Computed values

Task: estimate the r2SCAN ΔSCF result for an Y–Cu defect pair (Y_Hf–Cu_i) in monoclinic hafnium(IV) oxide (charge 0, atom: Y with 7 O at 2.17 to 2.33 Å, part of the defect) (remark: such values missed their lab check, which had only other elements).
Answer: core-level Y 3d binding-energy shift (relative to Y on Hf's site at charge -1) 0.36 eV, initial-state part of the Y 3d shift (relative to Y on Hf's site at charge -1) 0.38 eV and final-state (screening) part of the Y 3d shift (relative to Y on Hf's site at charge -1) -0.02 eV

Q: What does HSE06 ΔSCF on r2SCAN geometries give for Hf on Y's site in cubic Y2O3 (Ia-3) (charge -1, on the Y site with 6 O at 2.25 to 2.33 Å, atom: Y with 6 O at 2.24 to 2.46 Å, 3.5 Å from the defect) (remark: such values missed their lab check, which had only other elements)?
A: The core-level Y 3d binding-energy shift (relative to the same site in the perfect crystal) is -1.08 eV and the core-level Y 3d binding-energy shift (relative to the mean over Y's sites in the perfect crystal) is -1.11 eV.